{"compound": "InGa2AlSb2As2", "space_group": "Cm", "method": "DFT-PBEsol", "remark": "doubtful: it includes the strain energy of another functional's geometry", "mixing energy relative to InGa2AlSb4 and InGa2AlAs4 in the Cm structure [meV per atom]": 19.27}